Calculations on ZnBa2Te2F2 (P-4m2) ([001], [100] shear strain component = +2.25%) with DFT (PBEsol) yield a static relative permittivity of 12.9.
Calculations on BiKO2 (C2/c) ((010) in-plane biaxial strain of +1%) with r2SCAN meta-GGA yield a static relative permittivity of 13.4.
Calculations on KRb2CsH4 (P4/mmm) with r²SCAN+D3(BJ) yield a static relative permittivity of 10.5.
Calculations on Mg2AsN3 (Cmc21) with DFT (PBEsol) yield a static relative permittivity of 9.2.
Calculations on GaYF6 (Fm-3m) ((001) in-plane biaxial strain of +1%) with DFT (PBEsol) yield a static relative permittivity of 6.3.
With DFT (PBEsol), we obtain for WAl2Ba3O9 (P-3m1) a static relative permittivity of 28.0.
Calculations on RbKGaF5 (Pmmm) with r2SCAN meta-GGA yield a static relative permittivity of 5.8.
Calculations on orthorhombic V2O5 (Pmmn) ((100) in-plane biaxial strain of +3%) with r²SCAN+D3(BJ) yield a static relative permittivity of 16.7. In the lab, unstrained V2O5 (Pmmn) shows a static permittivity of 13.84.
With r2SCAN meta-GGA, we obtain for CdBeGeS4 (I-4) a static relative permittivity of 9.0.
Calculations on Zn4Se3SF4 (P1) with r2SCAN meta-GGA yield a static relative permittivity of 5.9.
Calculations on GaAl4P3Se3 (Pmm2) with r²SCAN+D3(BJ)-ATM yield a static relative permittivity of 9.1.
Calculations on NiAs-type MgTe (P63/mmc) ([1-100], [11-20] shear strain component = +4.5%) with DFT-LDA yield a static relative permittivity of 19.0. In the lab, unstrained MgTe (β, wurtzite, P63mc) shows a static permittivity of 6.1.
With DFT (PBEsol), we obtain for La2MgGeO6 (R-3) a static relative permittivity of 27.3.
With DFT (PBEsol), we obtain for CsK4CuO2Se (P4/mmm) (+1.5% uniaxial strain along [001], other dimensions held) (remark: doubtful) a static relative permittivity of 9.5.
Calculations on NaAlSe2O8 (C2/m) with DFT (PBEsol) yield a static relative permittivity of 8.0.
With DFT (PBEsol), we obtain for Al2MgS4 (P-42m) a static relative permittivity of 7.5.
Calculations on TiGeO4 (I-4m2) ((110) in-plane biaxial strain of -1.2%) with SG4 yield a static relative permittivity of 17.1.
With DFT (PBEsol), we obtain for HgLi4N2 (R-3m) a static relative permittivity of 11.0.
With DFT (PBEsol), we obtain for IrCsS2 (P-3m1) a static relative permittivity of 12.4.
With r2SCAN meta-GGA, we obtain for Zn4Cd2S2TeSe3 (C2) a static relative permittivity of 9.8.
Calculations on TaCs3S2Se2 (Fmm2) with r2SCAN meta-GGA yield a static relative permittivity of 6.8.
Calculations on CdZnMg4O6 (C2/m) with r2SCAN meta-GGA yield a static relative permittivity of 15.4.
Calculations on Sn2CaSrTeS3 (Pm) with DFT (PBEsol) (remark: doubtful) yield a static relative permittivity of 31.2.
Calculations on Al2Ga5InP8 (R3m) with DFT (PBEsol) (remark: doubtful) yield a static relative permittivity of 12.3.
With r2SCAN meta-GGA, we obtain for SnCaK2O4 (P2/m) a static relative permittivity of 10.9.
Calculations on Lu4N2S2Se (C2/m) with r2SCAN meta-GGA yield a static relative permittivity of 14.5.
With r²SCAN+D3(BJ)-ATM, we obtain for CdZnSSe (Cm) (pressure: 1.5 GPa) a static relative permittivity of 8.8.
Calculations on wolframite-type TaScO4 (-2% uniaxial deformation along [010]) with DFT (PBEsol) yield a static relative permittivity of 23.8.
With DFT (PBEsol), we obtain for TaIrSi (F-43m) a static relative permittivity of 25.3.
With DFT (PBEsol), we obtain for NbLa2LiO6 (P21/c) (+1% (001) biaxial strain, out-of-plane dimension fixed) a static relative permittivity of 37.5.
With DFT (PBEsol), we obtain for B2CS (I-42d) (remark: doubtful) a static relative permittivity of 9.3.
Calculations on K3Cs3Br2ClI3 (Cm) with DFT (PBEsol) yield a static relative permittivity of 5.8.